substrate-free film of 4 cation planes cleaved parallel to (111) from a rhombohedral HfO$_2$ crystal (R3), indexed using lattice constants 5.1 × 5.1 × 5.1 Å, uncoated, each face named for its polarity prior to relaxation / r2SCAN+rVV10 (remark: not checked against measurements; the film left that phase as it relaxed, and what it became depends on the search) / CN_eff (cation layer 1 from the polarization's positive face) 5.8 / CN_eff (cation layer 2 from the polarization's positive face) 6.7 / CN_eff (cation layer 3 from the polarization's positive face) 6.7 / CN_eff (cation layer 4 from the polarization's positive face) 5.7
a free-standing (101) film of 8 cation layers cut from polar orthorhombic (Pca21) ZrO2, polar axis c, with 1 × (F⁻ added on the positive face and H⁺ added on the negative face) per 37 Å² cell / r2SCAN+rVV10 (remark: not checked against measurements) / CN_eff (cation layer 1 from the polarization's positive face) 5.1 / CN_eff (cation layer 2 from the polarization's positive face) 6.6 / CN_eff (cation layer 3 from the polarization's positive face) 6.8 / CN_eff (cation layer 4 from the polarization's positive face) 6.7 / CN_eff (cation layer 5 from the polarization's positive face) 6.7 / CN_eff (cation layer 6 from the polarization's positive face) 6.8